DFT results

Task: estimate the PBEsol result for the band of the symmetric Si-H stretch of SiH2 bonded to two Si (one mode per cell) at the reacting site before the step SiH2* → Si* + H2(g) (bridging the two atoms of one dimer (Si and Si)) on (001)-oriented silicon (2×1 surface, bare apart from the active site) (cell area 2.4 nm²).
Answer: harmonic vibrational wavenumber ν̃ 2120 cm⁻¹

Task: estimate the PBEsol result for the band of the Si-O stretch of OH bonded to Hf and Si (mixed with the motion of the slab's own bonds; one mode per cell) at the reacting site after the step O-H* + HfCl4 → O-HfCl3* + HCl on hydroxylated α-cristobalite SiO₂(101) (single silanols, 4.9 OH/nm²) (cell area 1.6 nm²) (remark: such values missed their lab check in r2SCAN+rVV10; the product may have lower forms; less sure, as it couples to atoms that were held).
Answer: harmonic vibrational wavenumber ν̃ 807 cm⁻¹

Task: estimate the r2SCAN result for a pair made of an interstitial hydrogen atom and substitutional titanium on the silicon site in β-Si₃N₄ (charge 0, Cs symmetry, local vibrational mode: the 2nd highest of 3, a bend or wag of H across its bond to N) (remark: may lie within the host's longitudinal optical band).
Answer: ω_harm 1141 cm⁻¹ and harmonic frequency ω with nitrogen-15 substituted for one nitrogen-14 atom at a distance of 1.03 Å from the defect's hydrogen 1136 cm⁻¹